Simulation summary

When SrWO2N (Imma, no. 74) is calculated with DFT-PBE, the magnetic moment per atom is 0.00 μB per atom.

We ran r²SCAN+U+rVV10 on MgV(OH)6 (R3, no. 146) and found that its formation enthalpy is -1.65 eV per atom.

We ran r²SCAN+D4 on N3S4Cl (Fmm2, no. 42) and found that its formation enthalpy is 0.34 eV per atom.

When Mn3Cu3GeAs2 (P-62m) is calculated with DFT (r2SCAN), the ρ is 7.20 g/cm3, the cohesive energy per atom is 3.64 eV per atom and the density of states at the Fermi energy is 0.29 per eV per atom.

We ran DFT-PBE on SrIr2B2 (Fddd, no. 70) and found that its ρ is 10.58 g/cm3, its cohesive energy per atom is 6.38 eV per atom and its density of states at the Fermi energy is 0.19 per eV per atom.

When U2Ir2Ge3Sb (Immm, no. 71) is calculated with DFT-PBE, the ρ is 12.36 g/cm3, the energy relative to the most stable decomposition products is 88 meV per atom, the cohesive energy per atom is 5.53 eV per atom and the density of states at the Fermi energy is 1.28 per eV per atom.

We ran r²SCAN+rVV10 on strontium hydroxide (P-3m1, no. 164) and found that its ρ is 3.25 g/cm3, its energy relative to the most stable decomposition products is 23 meV per atom and its cohesive energy per atom is 4.45 eV per atom.

When Rb2AgInBr6 (Pmc2_1, no. 26) is calculated with r²SCAN+rVV10, the magnetic moment per atom is 0.00 μB per atom.